## tetragonal SrTiO₃, pair made of the oxygen vacancy and a hydrogen interstitial defect (V_O–Hᵢ), charge +1, Cs but nearly C2v symmetry, local vibrational mode: the highest of 3
r2SCAN meta-GGA results
remark: the perfect host has unstable modes in r2SCAN; the H fills the vacancy; rough, as the stretch pulls hard on its neighbours
mode frequency (harmonic): 1269 cm⁻¹
ω_harm (70-site cell, 1 k-point): 1263 cm⁻¹
harmonic vibrational frequency of the deuterated defect (H → D): 937 cm⁻¹

## interstitial O in a stack of amorphous HfO2 and amorphous SiO2 between TiN(001) electrodes with 1.7 more O per nm², 4.2 Å from the electrode's outer plane at interface 1 (with the amorphous HfO2), in the amorphous HfO2, 8.6×10¹³ per cm²
LAK results
remark: one site in one model; the defect moves or rebonds away from this site
defect-to-electrode electron transfer (Bader charge analysis): -0.93
Bader partial charge of O: -1.31 e

## pristine Cu(111) slab, band of the C-C stretch of CH bonded to two C (mixed with the C-C stretch of CH bonded to two C and Cu; bend of CH bonded to two C and Cu; one mode per cell) at the reacting site after the step RuCp2 → Ru(C5H5)* + C5H5*, lateral cell size 0.9 nm²
r2SCAN+rVV10 results
remark: not checked against measurements; the product may have lower forms
out-of-plane IR intensity per cell: 0.0 km/mol

## wurtzite ZnO with scandium substituted on 12.5% of cation sites and a compensating cation-vacancy concentration of 6.25% of cation sites, fully relaxed Zn₃₉Sc₆O₄₈ supercell, one special quasi-random structure
HSE06 hybrid DFT results
remark: the same calculation in r2SCAN+rVV10 missed its lab check
ordinary component of the high-frequency dielectric tensor, E ⊥ c: 3.59
optical dielectric constant along the c-axis: 3.64